Calculated properties

According to PBE+D3(BJ), tetragonal SnO (under biaxial strain of +1.5% in the (001) plane, other dimensions fixed) (remark: without LO-TO splitting) has a highest phonon wavenumber at q = 0 (without LO–TO splitting) of 423 1/cm.

At the vdW-DF-cx level, Ti₂TaNbN₄ [P2/m, No. 10] shows a volume of 10.1 Å³/atom.

At the DFT-PBEsol level, ZrTi₂MoN₄ [R3m, No. 160] (+2.4% biaxial strain parallel to (101̄0)) shows an a-axis lattice constant of 3.020 Å, a lattice parameter c of 30.67 Å, a calculated density of 6.821 g/cm3, a nearest-neighbor distance averaged over all atoms of 2.134 Å, a min. N–1NN distance of 2.098 Å and a maximum first-shell bond length around nitrogen of 2.267 Å.

According to MACE-MPA-0 (machine-learned potential), zinc-blende ZnS [F-43m] (+3% shear strain between [110] and [001]) has a total energy per atom referenced to zero strain of 2.661 meV atom⁻¹ and a τ of 1.409 GPa.

At the BLYP level, PbSiC₂ [R3m, No. 160] shows a ΔH_f of 0.82 eV per atom.

According to DFT-PBEsol, AgSn₂As₂ [R3̄m, No. 166] has a calculated density of 7.202 g/cm3, a nearest-neighbor distance averaged over all atoms of 2.744 Å, an a-axis lattice constant of 3.970 Å, a lattice parameter c of 25.09 Å and an avg. NN distance at the Ag site (6 neighbors) of 2.764 Å.

According to DFT-PBEsol, Mg4VN4 [P-43m] (+2.4% biaxial strain in the (110) plane) has a magnetic moment per atom of 0.11 μB per atom.

According to r²SCAN+D3(BJ), Mo₂VReS₈ [Pmm2, No. 25] (+2.4% biaxial strain parallel to (010)) has a volume of 18.1 Å³/atom.